Calculated properties

- La2Ir3PtSn4 (space group P-4m2), 193Ir Mössbauer spectrum: DFT-r2SCAN average Mössbauer isomer shift (IS) referenced to iridium metal -0.07 mm/s
- Pt₃Ir₃Ti₂ (space group Pmmm), 193Ir Mössbauer parameters: DFT-r2SCAN average Mössbauer isomer shift (IS) referenced to iridium metal 0.31 mm/s
- La3Ir2Si2 (space group Cmcm), 193Ir Mössbauer spectrum: DFT-r2SCAN average Mössbauer isomer shift (IS) referenced to iridium metal 1.14 mm/s
- Ir₄HfY₂Ge₃ (space group P4̄m2), 193Ir Mössbauer parameters: DFT-r2SCAN average Mössbauer isomer shift (IS) referenced to iridium metal 0.41 mm/s
- Y2Ir5GeB2 (space group P4/mbm), 193Ir Mössbauer spectrum: DFT-r2SCAN average Mössbauer isomer shift (IS) referenced to iridium metal -0.25 mm/s
- Ir₅Ac₂B₄ (space group Fmmm), 193Ir Mössbauer parameters: DFT-r2SCAN average Mössbauer isomer shift (IS) referenced to iridium metal 0.18 mm/s
- AuIr₂La₄ (space group Pnma), 193Ir Mössbauer parameters: DFT-r2SCAN average Mössbauer isomer shift (IS) referenced to iridium metal 3.61 mm/s
- Ir₁₂Rh₃Cr (space group P4/mmm), 193Ir Mössbauer parameters: DFT-r2SCAN average Mössbauer isomer shift (IS) referenced to iridium metal 0.35 mm/s